According to DFT-PBEsol, the (100) surface plane of MoRuGe₂ [P2₁, No. 4] (4.9 Å film) (remark: doubtful) has a DOS near E_F (about ±0.2 eV) of 0.331 states/eV per atom.
At the WC level, the (111) surface plane of L12 Fe₃Pt [Pm3̄m, No. 221] (8.5 Å film) (remark: doubtful) shows a DOS near E_F (about ±0.2 eV) of 1.209 states/eV per atom.
According to RPBE, the (100) surface of FeNiB2 [Pmn21] (7.7 Å film) (remark: doubtful) has a DOS near E_F (about ±0.2 eV) of 0.467 states/eV per atom.
At the DFT-r2SCAN level, hafnium monosilicide (HfSi) [P6₃/mmc, No. 194] shows a DOS near E_F (about ±0.2 eV) of 0.267 states/eV per atom.
According to DFT-PBEsol, the (001) surface plane of CrB-type calcium monosilicide [Cmcm, No. 63] (7.7 Å film) has a DOS near E_F (about ±0.2 eV) of 0.478 states/eV per atom.
At the vdW-DF-C09 level, the (001) surface plane of rutile ruthenium(IV) oxide (4.6 Å film) shows a DOS near E_F (about ±0.2 eV) of 0.674 states/eV per atom.
At the DFT-PBEsol level, the (100) surface plane of Ru₂CuAl₆ [C2/m, No. 12] (4.2 Å film) shows a DOS near E_F (about ±0.2 eV) of 0.516 states/eV per atom.
According to r2SCAN+rVV10, the (100) surface of HfPtGe2 [Pmn21] (7.7 Å film) has a DOS near E_F (about ±0.2 eV) of 0.608 states/eV per atom.
According to DFT-PBEsol, the (001) surface plane of Ta₂TiC₃ [I4/mmm, No. 139] (13.2 Å film) has a DOS near E_F (about ±0.2 eV) of 0.324 states/eV per atom.
According to DFT-PBEsol, the (001) surface plane of B1 hafnium nitride (9.0 Å film) has a DOS near E_F (about ±0.2 eV) of 0.448 states/eV per atom.
According to DFT-PBE, the (010) surface plane of Nb₂W₃ [Fmmm, No. 69] (6.8 Å film) has a DOS near E_F (about ±0.2 eV) of 1.055 states/eV per atom.
According to PBE+D3(BJ), Hf₂VS₄Se₂ [Cm, No. 8] has a DOS near E_F (about ±0.2 eV) of 0.477 states/eV per atom, a spin polarization near E_F of 83.38 % and a maximum local spin moment of 1.085 Bohr magnetons.